IrOCp adsorbed on Ir(100)
functional: rev-vdW-DF2
remark: an adsorbate's ring lies on the surface, and has nearly left its metal; some starts fell apart, so it may be short-lived
shortest iridium-iridium bond from adsorbate to surface: 2.51 Å
nearest-neighbour C_ads–Ir_surf distance: 2.12 Å
longest carbon-carbon bond length in the adsorbate: 1.51 Å
length of the Ir–C bond in the adsorbed state: 2.10 Å
length of the Ir–O bond in the adsorbed state: 1.74 Å